At the r²SCAN level, monoclinic Na₃PbF₇ in Cm shows an electrons per atom (filled shells, Pb 6s) of 0.8, a band centre from the valence band top (filled shells, Pb 6s) of -5.90 eV, an electrons per atom (filled shells, Pb 6p) of 0.7, a band centre from the valence band top (filled shells, Pb 6p) of -2.79 eV, an electrons per atom (filled shells, F 2p) of 5.6 and a band centre from the valence band top (filled shells, F 2p) of -1.25 eV.
At the r²SCAN+rVV10 level, orthorhombic CsNaZrTe₃ in Cmcm shows an electrons per atom (filled shells, Cs 5p) of 6.0, a band centre from the valence band top (filled shells, Cs 5p) of -8.45 eV, an electrons per atom (filled shells, Zr 4d) of 2.8, an electrons per atom (filled shells, Te 5s) of 1.8, a band centre from the valence band top (filled shells, Te 5s) of -10.11 eV and an electrons per atom (filled shells, Te 5p) of 4.8.
According to r²SCAN, Rb2BaNb2O7 in C2/m has an electrons per atom (filled shells, Rb 4p) of 6.0, a band centre from the valence band top (filled shells, Rb 4p) of -9.33 eV, an electrons per atom (filled shells, Ba 5p) of 5.9, a band centre from the valence band top (filled shells, Ba 5p) of -10.12 eV, an electrons per atom (filled shells, Nb 4d) of 2.6 and a band centre from the valence band top (filled shells, Nb 4d) of -3.40 eV.
According to r²SCAN, tetragonal Sr₄Pd₄Al in P4₂/n has an electrons per atom (filled shells, Pd 4d) of 9.6, a band centre from the Fermi level (filled shells, Pd 4d) of -2.91 eV, an electrons per atom (filled shells, Al 3p) of 2.3 and a band centre from the Fermi level (filled shells, Al 3p) of -2.60 eV.
At the r²SCAN+rVV10 level, monoclinic ordered Rb₀.₅K₀.₅CdBr₃ in C2/c shows an electrons per atom (filled shells, Br 4p) of 5.7 and a band centre from the valence band top (filled shells, Br 4p) of -1.11 eV.
At the r²SCAN level, rhombohedral CuTaF₆ in R3̄ shows an electrons per atom (filled shells, Cu 3d) of 9.8, a band centre from the valence band top (filled shells, Cu 3d) of -0.44 eV, an electrons per atom (filled shells, Ta 5d) of 2.1, a band centre from the valence band top (filled shells, Ta 5d) of -8.37 eV, an electrons per atom (filled shells, F 2p) of 5.5 and a band centre from the valence band top (filled shells, F 2p) of -7.06 eV.
According to r²SCAN, hexagonal K₂PbO₃ in P6₃/mcm has an electrons per atom (filled shells, K 3p) of 5.9, a band centre from the valence band top (filled shells, K 3p) of -11.78 eV, an electrons per atom (filled shells, Pb 6s) of 1.0, a band centre from the valence band top (filled shells, Pb 6s) of -6.13 eV, an electrons per atom (filled shells, Pb 6p) of 1.0 and a band centre from the valence band top (filled shells, Pb 6p) of -2.35 eV.
According to r²SCAN, monoclinic MgCd(AsO₄)F in C2/c has an electrons per atom (filled shells, Cd 4d) of 10, a band centre from the valence band top (filled shells, Cd 4d) of -5.98 eV, an electrons per atom (filled shells, As 4s) of 0.5, a band centre from the valence band top (filled shells, As 4s) of -8.00 eV, an electrons per atom (filled shells, As 4p) of 1.2 and a band centre from the valence band top (filled shells, As 4p) of -4.17 eV.
At the r²SCAN level, orthorhombic Gd₄Au₂O₉ in Pbcn shows an electrons per atom (filled shells, O 2p) of 4.9 and a band centre from the valence band top (filled shells, O 2p) of -2.12 eV.
At the r²SCAN level, B8 AlAs shows an electrons per atom (filled shells, Al 3p) of 1.8, an electrons per atom (filled shells, As 4s) of 1.5, a band centre from the Fermi level (filled shells, As 4s) of -10.71 eV, an electrons per atom (filled shells, As 4p) of 3.8 and a band centre from the Fermi level (filled shells, As 4p) of -3.11 eV.
At the r²SCAN+rVV10 level, monoclinic C₄H₆N₄O in P2₁/c shows an electrons per atom (filled shells, C 2p) of 2.4, a band centre from the valence band top (filled shells, C 2p) of -5.66 eV, an electrons per atom (filled shells, H 1s) of 0.5, a band centre from the valence band top (filled shells, H 1s) of -8.30 eV, an electrons per atom (filled shells, O 2p) of 4.8 and a band centre from the valence band top (filled shells, O 2p) of -3.66 eV.
According to r²SCAN, tetragonal Pd₅SbP in P4/mmm has an electrons per atom (filled shells, Pd 4d) of 9.3, a band centre from the Fermi level (filled shells, Pd 4d) of -3.46 eV, an electrons per atom (filled shells, Sb 5s) of 1.6, a band centre from the Fermi level (filled shells, Sb 5s) of -10.13 eV, an electrons per atom (filled shells, Sb 5p) of 3.3 and a band centre from the Fermi level (filled shells, Sb 5p) of -4.54 eV.
At the r²SCAN level, tetragonal ordered BaZr₀.₁₂₅Ti₀.₈₇₅O₃ in I4mm shows an electrons per atom (filled shells, Ba 5p) of 5.9, a band centre from the valence band top (filled shells, Ba 5p) of -10.28 eV, an electrons per atom (filled shells, Zr 4d) of 1.9, a band centre from the valence band top (filled shells, Zr 4d) of -3.20 eV, an electrons per atom (filled shells, Ti 3d) of 2.0 and a band centre from the valence band top (filled shells, Ti 3d) of -3.00 eV.
At the r²SCAN+U level, orthorhombic NiRhO₄ in Cmmm shows an electrons per atom (filled shells, Ni 3d) of 8.0, a band centre from the Fermi level (filled shells, Ni 3d) of -3.57 eV, an electrons per atom (filled shells, Rh 4d) of 6.7, a band centre from the Fermi level (filled shells, Rh 4d) of -4.05 eV, an electrons per atom (filled shells, O 2p) of 4.8 and a band centre from the Fermi level (filled shells, O 2p) of -3.68 eV.
At the r²SCAN level, orthorhombic Ca₂ZrO₄ in Pbam shows an electrons per atom (filled shells, Zr 4d) of 1.8, a band centre from the valence band top (filled shells, Zr 4d) of -2.62 eV, an electrons per atom (filled shells, O 2p) of 5.2 and a band centre from the valence band top (filled shells, O 2p) of -1.56 eV.
According to r²SCAN, Ho3CuSnS7 in P63 has an electrons per atom (filled shells, Ho 5d) of 1.8, an electrons per atom (filled shells, Cu 3d) of 9.7, a band centre from the valence band top (filled shells, Cu 3d) of -1.74 eV, an electrons per atom (filled shells, Sn 5s) of 1.2, a band centre from the valence band top (filled shells, Sn 5s) of -8.72 eV and an electrons per atom (filled shells, Sn 5p) of 1.9.